DFT results

A surface Ti atom (bonded to 2 H and 7 Si; level with the adsorbate-free surface's top heavy atom) beside intact adsorbed trisilylamine on bare C54-phase TiSi2(001) (coverage 0.64 per nm²) was studied in r2SCAN ΔSCF on r2SCAN+rVV10 geometries (remark: its lab check passed, but had no case like this; the thin slab distorts; the surface is metastable, as it has a lower form; at best metastable, as a reacted form is lower; a bond of the surface opens), where its Ti 2p3/2 core-level shift with respect to the substrate line equals 0.60 eV, its ΔBE_initial(Ti 2p3/2) vs. substrate peak equals 0.97 eV and its ΔBE_final(Ti 2p3/2) vs. substrate peak equals -0.37 eV.